Computed values

When Cr1 O8 S2 Tl1 (C2/m, No. 12) is calculated with r2SCAN+U, the AFM ordering temperature (TN) is 2.3 K, the T_ord (mean field) is 14 K and the Curie–Weiss temperature is -10 K.
When the 121Sb Mössbauer spectrum of Fe1 O9 Sb2 Sr3 (C2/m, No. 12) is calculated with r2SCAN, the antimony isomer shift referenced to InSb is 7.15 mm/s, the electric quadrupole interaction parameter eQV_zz for antimony is -1.26 mm/s, the Sb-site Vzz is 2.87 ×10²¹ V/m² and the ηQ(Sb) is 0.57.
When Ge1 La6 Ni2 (Immm, No. 71) is calculated with r2SCAN, the (ρλ)_max (worst transport axis) is 37.6 ×10⁻¹⁶ Ω m².
When Ag1 Hf1 Rb1 S2 Se1 (P2_1/m, No. 11) is calculated with r2SCAN+rVV10, the calculated E_gap is 1.23 eV.